When the (10$\bar{1}$0) surface plane of Sc$_2$InN$_3$ [P$\bar{3}$m1] (8.4 Å slab) is calculated with PBEsol, the ionization potential is 3.7 eV.
When the (110) surface plane of zinc blende GaAs (18.3 Å slab) is calculated with PBEsol, the ionization potential is 4.9 eV. As measured, it has an ionisation energy of 5.4 eV (single crystal, (110) face, cleaved surface, photoelectric yield spectra).